Simulation summary

formula, space group, functional, result
Rb2K2Hg2O, C2/m, DFT (r2SCAN), small-sphere absorption in water over the 400–700 nm range 28 μm²/μm³; small-sphere absorption in water over the 700–1350 nm range 19 μm²/μm³
SrCaNiWO6, Pc, r2SCAN+U, net magnetization 0.00 μB/atom
Nb3O2Cl5, Pnnm, DFT (r2SCAN), E(VB) − E(VB−1) 0.00 eV
Ba2RhAg, R3m, r2SCAN+rVV10, mean atoms-in-molecules (AIM) charge on Ba 0.86 e; mean atoms-in-molecules (AIM) charge on Rh -1.09 e; mean atoms-in-molecules (AIM) charge on Ag -0.63 e
Au2InSb, P-6m2, DFT (r2SCAN), bare conduction-electron plasma energy Ep 6.32 eV; minimum Drude plasma frequency over polarization directions 5.70 eV; lowest bulk plasmon energy 11.76 eV; localized surface plasmon resonance quality factor −ε1/ε2 at 633 nm 0.50; absorptance averaged over the solar spectrum in the opaque limit 29 %; visible light transmittance of a 10 nm film 16 %
CuPO3F·2H2O, P21/c, r2SCAN+rVV10, band gap pressure coefficient 11.6 meV/GPa; calculated derivative of the band gap with respect to ln V -0.39 eV; calculated aV (lowest direct gap) -0.42 eV; fractional change in magnetic moment per fractional change in volume -0.07; B 33.3 GPa
PbBi6S10, R-3m, r2SCAN+rVV10, formation energy per atom -0.45 eV/atom
VSbF2, C2/m, r2SCAN+U+rVV10, nearest-neighbour bond length d(V–F) 2.07 Å; minimum Sb–Sb interatomic distance 3.15 Å
La2ThPN5, I4/mcm, DFT (r2SCAN), conduction-band density-of-states effective mass 2.1 m_0; effective density of states in the conduction band at room temperature 7.4e+19 cm^-3; energy separation to the next conduction band 0.48 eV; hole effective mass 0.89 m_0; density-of-states mass md* for holes 2.9 m_0; valence-band effective DOS at room temperature 1.3e+20 cm^-3
silver(II) fluorosulfate (AgS2O6F2), P-1, r2SCAN+rVV10, formation energy per atom -1.35 eV/atom
Ni2CoSbO6, P1, r2SCAN+U, effective electron mass at 7° to the [110] direction 6.7 m_0; effective electron mass at 7° to the [1−10] direction 18 m_0
Hf4PdAu, P4/mmm, DFT (r2SCAN), CIELAB lightness 79; CIELAB a* 1; CIELAB b* 4; CIELAB chroma C* 4